{"formula": "non-polar Pbcn phase of HfO2 with 3.12% of the cations replaced by Sc and 3.12% by Ta", "case": "fully relaxed, single Hf30ScTaO64 SQS", "xc": "r2SCAN+rVV10", "effective coordination number around O": 2.9, "average length of bonds to O [Å]": 2.077}
{"formula": "Hf0.5Zr0.5O2 + 3.12 at.% Ca (cation basis), orthorhombic Pbca, antipolar, with 1.56% of O sites empty to balance the dopant charge", "case": "fully relaxed, single Zr16Hf15CaO63 SQS", "xc": "r2SCAN+rVV10", "effective coordination number around O": 3.4, "average length of bonds to O [Å]": 2.138}
{"formula": "dual cation-doped m-ZrO2 (P21/c) with Y on 12.5% and Ti on 6.25% of cation sites and charge-compensating vacancies on 3.12% of O sites", "case": "fully relaxed, single Zr26Y4Ti2O62 SQS", "xc": "r2SCAN+rVV10", "effective coordination number around O": 3.3, "average length of bonds to O [Å]": 2.131}
{"formula": "non-polar Pbcn phase of ZrO2 with 12.5% of the cations replaced by In and 12.5% by Ta", "case": "fully relaxed, single Zr24In4Ta4O64 SQS", "xc": "r2SCAN+rVV10", "effective coordination number around O": 2.8, "average length of bonds to O [Å]": 2.080}
{"formula": "Pca2₁ HfO2 with La on 3.12% and Nb on 3.12% of the cation sites", "case": "fully relaxed, single Hf30LaNbO64 SQS", "xc": "r2SCAN+rVV10", "effective coordination number around O": 3.4, "average length of bonds to O [Å]": 2.130}
{"formula": "monoclinic (P21/c) Hf0.5Zr0.5O2 with Ca on 3.12% of the cation sites and compensating vacancies on 1.56% of the O sites", "case": "clamped to the polar phase's (111) plane at -1% biaxial strain, in its own lowest orientation, one quasi-random Zr16Hf15CaO63 cell", "xc": "r2SCAN+rVV10", "remark": "the monoclinic phase is strongly distorted", "effective coordination number around O": 3.2, "average length of bonds to O [Å]": 2.125}
{"formula": "antipolar orthorhombic (Pbca) Hf0.5Zr0.5O2 with Gd on 6.25% of the cation sites and compensating vacancies on 1.56% of the O sites", "case": "clamped to the polar phase's (001) plane at -2% biaxial strain, in its own lowest orientation, one quasi-random Hf15Zr15Gd2O63 cell", "xc": "r2SCAN+rVV10", "effective coordination number around O": 3.4, "average length of bonds to O [Å]": 2.142}
{"formula": "monoclinic (P21/c) Hf0.5Zr0.5O2 with Al on 6.25% of the cation sites and compensating vacancies on 1.56% of the O sites", "case": "clamped to the polar phase's (001) plane at +2% biaxial strain, in its own lowest orientation, one quasi-random Hf15Zr15Al2O63 cell", "xc": "r2SCAN+rVV10", "effective coordination number around O": 3.3, "average length of bonds to O [Å]": 2.111}
{"formula": "tetragonal (P42/nmc) Hf0.5Zr0.5O2 with Be on 3.12% of the cation sites and compensating vacancies on 1.56% of the O sites", "case": "clamped to the polar phase's (001) plane at -2% biaxial strain, in its own lowest orientation, one quasi-random Zr16Hf15BeO63 cell", "xc": "r2SCAN+rVV10", "effective coordination number around O": 3.3, "average length of bonds to O [Å]": 2.107}
{"formula": "Y,Nb co-doped antipolar orthorhombic Pbca ZrO2 with 3.12% Y and 3.12% Nb on the cation sites", "case": "fully relaxed, single Zr30YNbO64 SQS", "xc": "r2SCAN+rVV10", "effective coordination number around O": 3.4, "average length of bonds to O [Å]": 2.145}
{"formula": "monoclinic (P21/c) ZrO2 with Sr on 3.12% of the cation sites and W on 3.12% of the cation sites", "case": "stress-free, one quasi-random Zr30SrWO64 cell", "xc": "r2SCAN+rVV10", "effective coordination number around O": 3.3, "average length of bonds to O [Å]": 2.136}
{"formula": "antipolar orthorhombic Hf0.5Zr0.5O2 (space group Pbca) with substitutional tin at 6.25% of cation sites and charge-uncompensated vacancies at 1.56% of O sites", "case": "fully relaxed, single Hf15Zr15Sn2O63 SQS", "xc": "r2SCAN+rVV10", "effective coordination number around O": 3.4, "average length of bonds to O [Å]": 2.139}
{"formula": "Hf0.5Zr0.5O2 in the tetragonal P42/nmc phase with 6.25% germanium substitution on the cation sublattice", "case": "epitaxially strained to the (001) plane of the polar phase at -2% biaxial strain, in its own lowest-energy orientation, single Hf15Zr15Ge2O64 SQS", "xc": "r2SCAN+rVV10", "effective coordination number around O": 3.1, "average length of bonds to O [Å]": 2.090}
{"formula": "P42/nmc tetragonal Hf0.5Zr0.5O2, Y on 12.5% of cation sites, compensating O vacancies on 3.12% of O sites", "case": "epitaxially strained to the (001) plane of the polar phase at +2% biaxial strain, in its own lowest-energy orientation, single Hf14Zr14Y4O62 SQS", "xc": "r2SCAN+rVV10", "remark": "the tetragonal cell is distorted, and is tetragonal only on average", "effective coordination number around O": 3.2, "average length of bonds to O [Å]": 2.155}
{"formula": "Hf0.5Zr0.5O2 + 6.25 at.% Sc (cation basis), orthorhombic Pbca, antipolar, with 1.56% of O sites empty to balance the dopant charge", "case": "epitaxially strained to the (001) plane of the polar phase at +3% biaxial strain, in its own lowest-energy orientation, single Hf15Zr15Sc2O63 SQS", "xc": "r2SCAN+rVV10", "effective coordination number around O": 3.4, "average length of bonds to O [Å]": 2.155}
{"formula": "Pca2₁ Hf0.5Zr0.5O2 with 6.25% Sr on cation sites, compensated by vacancies on 3.12% of O sites", "case": "(111)-oriented film at 0% biaxial strain, single Hf15Zr15Sr2O62 special quasirandom structure", "xc": "r2SCAN+rVV10", "effective coordination number around O": 3.3, "average length of bonds to O [Å]": 2.134}